[DFT-r2SCAN] cubic LiReO₃ (No. 204): E_form = -1.83 eV atom⁻¹
[DFT-r2SCAN] monoclinic La₂CdNiO₆ (No. 14): E_form = -2.43 eV atom⁻¹
[DFT-r2SCAN] cubic BaRuIn₃ (No. 221): E_form = -0.39 eV atom⁻¹
[DFT-PBEsol] Ti4W8Au3 (I4/mmm): E_form = -0.21 eV atom⁻¹
[DFT-r2SCAN] NiPt2Sb3 (P63/mmc): E_form = -0.38 eV atom⁻¹
[DFT-r2SCAN] rhombohedral Dy₇O₉F₃ (No. 146): E_form = -4.03 eV atom⁻¹
[r2SCAN+U] rhombohedral CaMn(CO₃)₂ (No. 148): E_form = -2.19 eV atom⁻¹
[DFT-r2SCAN] orthorhombic ScWC₂ (No. 62): E_form = -0.43 eV atom⁻¹
[DFT-r2SCAN] triclinic Rb₄Hf₂B₇N₇F₁₂ (No. 1): E_form = -2.65 eV atom⁻¹
[DFT-r2SCAN] orthorhombic Zn₅OS₄ (No. 36): E_form = -1.07 eV atom⁻¹
[r2SCAN+rVV10] rhombohedral Sc₂TeSe₂ (No. 166): E_form = -1.72 eV atom⁻¹
[r2SCAN+rVV10] tetragonal KLa₂GdO₄I₂ (No. 123): E_form = -3.10 eV atom⁻¹
[r2SCAN0] LiAc3MnO6 (R-3c): E_form = -3.10 eV atom⁻¹
[r2SCAN+rVV10] hexagonal Ni₂InSb (No. 187): E_form = -0.21 eV atom⁻¹
[r2SCAN+U] monoclinic CrNbMo₂O₁₀ (No. 11): E_form = -2.22 eV atom⁻¹
[DFT-r2SCAN] Ba3In2N4 (C2/c): E_form = -0.45 eV atom⁻¹
[r2SCAN+rVV10] Cs2WO3 (Immm): E_form = -1.86 eV atom⁻¹
[DFT-r2SCAN] triclinic Fe₃PtB₂ (No. 2): E_form = -0.22 eV atom⁻¹
[r2SCANh] Cu18In9Ga8IrO36 (P-3m1): E_form = -1.35 eV atom⁻¹
[DFT-r2SCAN] triclinic Li₈MgAl₁₀O₂₀ (No. 2): E_form = -3.00 eV atom⁻¹
[DFT-r2SCAN] hexagonal RaHo₂Th(OH)₁₂ (No. 174): E_form = -2.02 eV atom⁻¹
[DFT-r2SCAN] NdMo6As2Te6 (R-3): E_form = -0.45 eV atom⁻¹
[DFT-r2SCAN] tetragonal Al₄SnSb₂Te (No. 111): E_form = -0.20 eV atom⁻¹
[DFT-PBEsol] rhombohedral Ba₄PdPt₃Si₄ (No. 146): E_form = -0.93 eV atom⁻¹
[DFT-r2SCAN] orthorhombic Ti₃N₂ (No. 70): E_form = -1.67 eV atom⁻¹
[r2SCAN+rVV10] monoclinic LiMgMnIn₁₃GaAs₁₆ (No. 5): E_form = -0.38 eV atom⁻¹
[DFT-HSE06] monoclinic Na₁₈MnV₅Cl₃₆ (No. 3): E_form = -1.80 eV atom⁻¹
[DFT-r2SCAN] rhombohedral Bi₁₃O₂₀ (No. 146): E_form = -1.25 eV atom⁻¹
[DFT-r2SCAN] Ni15Zn12Al2As2 (P2/m): E_form = -0.28 eV atom⁻¹
[DFT-r2SCAN] LaZn3Al2 (Cmmm): E_form = -0.37 eV atom⁻¹
[DFT-r2SCAN] tetragonal Nb₄PS₄ (No. 140): E_form = -1.06 eV atom⁻¹
[r2SCAN+rVV10] orthorhombic Cs₃BC₇ (No. 20): E_form = -0.10 eV atom⁻¹